Computed values

According to transition-state theory on r2SCAN+rVV10, the reaction HfCpCl3 → Hf(C5H5)Cl2* + Cl* (HfCpCl3 = trichloro(cyclopentadienyl)hafnium) at a full inhibitor layer of aniline (bound by aniline → C6H6N* + ½ H2; 2.7 per nm²) on bare W(110) (1.48 nm² cell, gas at 10 Pa) (remark: not checked against measurements; from a constrained structure, not a true saddle; the product can fall back, so it assumes a further step that takes 1 s; the top may be a constrained point on the way into the layer; with estimated vibrations) has a log10 of the net rate per site in s⁻¹, ignoring competing reactions (150 °C) of -4.0, a log10 of the net rate per site in s⁻¹, ignoring competing reactions (250 °C) of -6.1 and a log10 of the net rate per site in s⁻¹, ignoring competing reactions (350 °C) of -7.4.

According to transition-state theory on r2SCAN+rVV10, the reaction C2H3O2* → C2H3O* + O* at a full inhibitor layer of acetic acid (bound by AcOH → C2H3O2* + ½ H2; 7.6 per nm²) on clean (0001) facet of Ru (A = 1.57 nm² per cell) (remark: this method missed its lab check on layers' densities and losses; faster ways of decomposing weren't searched; other bonds change too; the product can fall back, so it assumes a further step that takes 1 s; the products may lie far above their lowest places; with estimated vibrations) has a log10 of the net rate per site in s⁻¹, ignoring competing reactions (150 °C) of -23.6, a log10 of the net rate per site in s⁻¹, ignoring competing reactions (250 °C) of -19.1, a log10 of the net rate per site in s⁻¹, ignoring competing reactions (350 °C) of -16.1 and a log10 of the net rate per site in s⁻¹, ignoring competing reactions (450 °C) of -13.9.

According to r2SCAN+rVV10, the reaction Ru(chd)(CO)3 → Ru(chd)(CO)2* + CO* (Ru(chd)(CO)3 = tricarbonyl(1,3-cyclohexadiene)ruthenium) at a full inhibitor layer of 3-hexyne (bound by hexyne → C6H9* + ½ H2; 2.7 per nm²), less one molecule per cell, on clean (111) facet of Cu (A = 1.48 nm² per cell) (remark: the inhibitors move aside, over an unknown barrier) has a Bader charge of the reacting Cu atom at the transition state of 0.05 e, a Bader charge of the reacting Ru atom at the transition state of 0.69 e and a Bader charge of the reacting C atom at the transition state of 0.61 e.

At the rev-vdW-DF2//r2SCAN+rVV10 level, the reaction O-H* + HfCpCl3 → O-HfCl3* + CpH (HfCpCl3 = trichloro(cyclopentadienyl)hafnium) at a full inhibitor layer of aniline (bound by aniline + OH* → C6H6N* + H2O; 4.2 per nm²) on amorphous HfO₂ with 6.7 OH/nm² (A = 1.19 nm² per cell) (remark: not checked against measurements; a surface atom is drawn up, over an unknown barrier; from a constrained structure, not a true saddle; one patch of a glass that a learned potential made; the inhibitors move aside, over an unknown barrier) shows a transition-state energy (relative to the separated reactants) of 3.13 eV, an activation barrier (from the adsorbed state) of 3.67 eV and a shift of the transition-state energy by the inhibitor (inhibited less uninhibited surface, each at its best site) of 4.04 eV.

At the optB88-vdW//r2SCAN+rVV10 level, the reaction N-H* + Hf(NEtMe)4 → N-Hf(NEtMe)3* + HNEtMe (Hf(NEtMe)4 = tetrakis(ethylmethylamido)hafnium) on NH₂-terminated α-cristobalite SiO₂(101) (4.9 NH₂/nm²) (A = 1.63 nm² per cell) (remark: r2SCAN+rVV10 missed its lab check on barriers; the slab has a lower form; the surface is metastable, as it has a lower form) shows an activation barrier (from the adsorbed state) of 0.44 eV and a transition-state energy (relative to the separated reactants) of -0.69 eV.

At the rev-vdW-DF2//r2SCAN+rVV10 level, the reaction MoCl5 → MoCl4* + Cl* at a full inhibitor layer of phenylphosphonic acid (bound by PhPO3H2 → PC6H6O3* + ½ H2; 4.5 per nm²), less one molecule per cell, on clean TiN(100) (A = 1.78 nm² per cell) (remark: not checked against measurements; from a constrained structure, not a true saddle; the top may be a constrained point on the way into the layer) shows a transition-state energy (relative to the separated reactants) of -0.88 eV and a shift of the transition-state energy by the inhibitor (inhibited less uninhibited surface, each at its best site) of 3.95 eV.

According to ωB97M-V//r2SCAN+rVV10, the reaction Ru(cymene)(chd·H)* + H2 → RuH(cymene)(chd·H)* + H* (with that H on an atom that held the fragment) on amorphous Ta₂O₅ with an OH density of 4.7 nm⁻² and an adsorbed O-Ru(cymene)(chd·H)* left by O-H* + Ru(cymene)(chd) (A = 1.27 nm² per cell) (remark: not checked against measurements; a product has no bond to the surface, and might desorb; one patch of a glass that a learned potential made; other bonds change too; the slab has a lower form) has a reaction energy (from the separated reactants to the adsorbed products) of -0.45 eV.